Simulation summary

thermal ALD of CuAl2 on Al-terminated θ-CuAl2(001) from [CuI]3, then Al(CH3CH(CH2)CH3)3, doses: 10 Pa for 2 s then 100 Pa for 10 s, with 5 s purges
functional: a mean-field microkinetic model on r2SCAN+rVV10//rev-vdW-DF2 (worse than guessing on published processes)
remark: this model missed its lab check; growth from the precursor alone may be false; saturation is unsure, as dense layers rebuild the surface; unlimited, CVD-like growth from an endless supply of gas, off the film's composition, with solid C favoured; the co-reactant alone keeps depositing its own metal
net Al growth per cycle (400 °C): 6.6e+06 atoms/nm²
net Cu growth per cycle (400 °C): 80 atoms/nm²